Computed values

amorphous HfO2 with 6.7 OH per nm², reaction [C6H5S]* + HfCl4 → Cl* + [C6H5S]HfCl3 at a full inhibitor layer of benzenethiol (bound by PhSH + OH* → C6H5S* + H2O; 4.2 per nm²), 1.19 nm² cell, gas at 10 Pa | transition-state theory on ωB97M-V//r2SCAN+rVV10 (remark: not checked against measurements; in the adsorbed product the ligand only bridges to the surface; one patch of a glass that a learned potential made; other bonds change too; with estimated vibrations) | log10 of the backward rate constant (s⁻¹) at 250 °C 6.0 | EA (Arrhenius) for volatile product desorption at 250 °C 0.94 eV | common logarithm of k_des in s⁻¹ for the volatile product at 250 °C 10.6
bare Ru(0001), surface Ru atom (bonded to 9 Ru, and to 2 C of the adsorbate; 0.1 Å above the adsorbate-free surface's top heavy atom) beside intact adsorbed hexafluoroacetylacetone (enol), coverage 0.99 per nm² | RPBE ΔSCF on r2SCAN+rVV10 geometries (remark: its lab check passed, but had no case like this) | Ru 3d5/2 XPS peak position on a Fermi-referenced binding-energy scale calibrated with one measured line 279.72 eV | EB(Ru 3d5/2) − EB(substrate Ru 3d5/2) -0.28 eV
aqueous conversion of [Fe(C2H3O2)(H2O)5]²⁺ (octahedral, sextet, ligand bound by 1 carboxyl O) to [Fe(C2H3O2)(H2O)4]²⁺ (octahedral, sextet, ligand bound by 2 carboxyl O), balanced by liquid water; ligand, in any protonation state: acetate | r2SCAN-D4/SMD//B3LYP-D4 with no outer waters (remark: not checked against measurements) | standard Gibbs free energy change at 25 °C 14.5 kJ/mol
splitting of chemisorbed CH₃CCH into adsorbed CH₂CCH and a hydrogen adatom on Si-terminated NiSi₂(111) | rev-vdW-DF2 (remark: this method missed its lab check) | energy barrier for the surface reaction from the adsorbed initial state 1.03 eV | saddle-point energy with respect to the gaseous reactant -0.76 eV
InGaZnO₄ in the amorphous state, O atom (bonded to 2 Ga and 2 Zn; 3.00 Å from the defect) at an O vacancy holding one H (charge +1; as H on metal; the missing O was bonded to 1 In and 3 Ga; nearest metals Ga at 2.0 Å, Ga at 2.3 Å, Ga at 2.4 Å, In at 2.5 Å and Ga at 3.7 Å) | LAK on r2SCAN geometries (remark: such values missed their lab check; a learned potential made the glass) | oxygen-17 quadrupolar coupling C_Q -4.28 MHz
barium iridium germanide (BaIrGe₃) in I4mm, r2SCAN structure | r2SCAN + Boltzmann transport with a constant mean free path (remark: not checked against measurements) | transverse orbital magnetoresistance Δρ/ρ at Bλ = 100 T nm (averaged over three axes) 0.61 % | transverse orbital magnetoresistance Δρ/ρ at Bλ = 1000 T nm (averaged over three axes) 27 % | longitudinal orbital MR (three-axis average, field × mean free path = 100 T nm) 0.27 % | longitudinal orbital MR (three-axis average, field × mean free path = 1000 T nm) 9.4 %
a-Al₂O₃ with chemisorbed Mo(NtBu)2(NMe2) (OH: 7.2 nm⁻², bound through O, formed from Mo(NtBu)2(NMe2)2 + O-H* with HNMe2 released), reaction Mo(NtBu)2(NMe2)* + H2 → MoH(NtBu)2* + HNMe2, 2.22 nm² cell, gas at 10 Pa | transition-state theory on ωB97M-V//r2SCAN+rVV10 (remark: not checked against measurements; one patch of a glass that a learned potential made; the precursor's own reaction is doubtful; the slab has a lower form) | Arrhenius activation energy Ea with the adsorbed state as initial state, T = 250 °C 1.52 eV | log10 of the surface reaction rate constant relative to the adsorbed state, k in s⁻¹, T = 250 °C -4.2 | log10 of the backward rate constant (s⁻¹) at 250 °C 0.4 | EA (Arrhenius) for volatile product desorption at 250 °C 1.15 eV | common logarithm of k_des in s⁻¹ for the volatile product at 250 °C 7.2 | log10 of the reactive sticking coefficient at 250 °C -17.2
titanium monosilicide in Pnma, freestanding 0.75-nm-thick (001)-oriented thin film, 12 atomic layers, both faces Si/Ti-terminated and cut 1.13 Å above the next Si/Ti layer, 300 K, current along [100] | RPBE on rescaled r2SCAN geometries (remark: not checked against measurements; very sensitive to the Fermi level) | ballistic conductance per unit width at E − EF = -0.2 eV 2.81 G₀/nm | ballistic conductance per unit width at E − EF = -0.1 eV 3.48 G₀/nm | ballistic conductance per unit width at E − EF = +0.1 eV 1.96 G₀/nm | ballistic conductance per unit width at E − EF = +0.2 eV 2.79 G₀/nm
methylated amorphous SiO2 (a model of SiOCH), with 2.8 Si-CH3 and 1.4 OH per nm², reaction O-H* + Ru(EtCp)(NC4H4) → O-Ru(EtCp)* + pyrrole (Ru(EtCp)(NC4H4) = (ethylcyclopentadienyl)(pyrrolyl)ruthenium), 1.45 nm² cell | rev-vdW-DF2//r2SCAN+rVV10 (remark: r2SCAN+rVV10 missed its lab check on barriers; one patch of a glass that a learned potential made; the slab may have a lower form) | Ea from the adsorbed state 1.17 eV | apparent activation energy relative to the separated reactants 0.16 eV
reaction CH3NCH* → CH3N* + CH* on Mo/Si-terminated tetragonal MoSi2(110) | r2SCAN+rVV10//rev-vdW-DF2 (remark: the same calculation in rev-vdW-DF2 missed its lab check) | energy barrier for the surface reaction from the adsorbed initial state 1.29 eV
cyclo[C(CHCH₃)CHCHCHCHCH]* on Mo(321) | rev-vdW-DF2 (remark: this method missed its lab check) | E_form using CH₄ gas and H₂ gas as references 4.71 eV
gas-phase dissociative electron attachment e⁻ + InMe(acac) → InMe + acac⁻, acac: acetylacetonato | PBE0-D3(BJ)//ωB97X-D3(BJ) (remark: not checked against measurements) | thermodynamic threshold (T = 0 K) -0.31 eV
a-TiO₂ with an OH site density of 4.1 sites/nm², reaction O-H* + HfCl4 → O-HfCl3* + HCl at a full inhibitor layer of acetic acid (bound by AcOH + OH* → C2H3O2* + H2O; 4.1 per nm²), less one molecule per cell,, 1.46 nm² cell, gas at 10 Pa | transition-state theory on r2SCAN+rVV10 (remark: not checked against measurements; one patch of a glass that a learned potential made; with estimated vibrations) | base-10 logarithm of the per-site net rate in s⁻¹ at 150 °C, assuming no competing reactions 4.2 | base-10 logarithm of the per-site net rate in s⁻¹ at 250 °C, assuming no competing reactions 4.1 | base-10 logarithm of the per-site net rate in s⁻¹ at 350 °C, assuming no competing reactions 4.0
Et2O adsorbed on bare Cu(111), coverage 1.14 per nm², intact | vdW-DF2 (remark: the same calculation in r2SCAN+rVV10 missed its lab check) | Ead (negative values indicate attraction to the surface) -0.42 eV
gas-phase reaction TaHCl4 → TaCl4 + H | CCSD(T)//PBE0-D3(BJ) (remark: not checked against measurements) | BDE at 298 K 246.3 kJ/mol
silicon, Be at a substitutional site, in its lowest form at each charge | HSE06 hybrid DFT | lowest diagonal component of the elastic dipole tensor in its principal axes, for charge state -1 and a Fermi level at the valence band edge (positive if it swells the crystal) -8.6 eV | intermediate principal component of the defect elastic dipole in charge state -1, Fermi energy at the valence-band maximum, positive for a defect that expands the host -1.7 eV | P_max(q = -1, EF = E_VBM), largest eigenvalue of the elastic dipole tensor (positive = expansion) -1.7 eV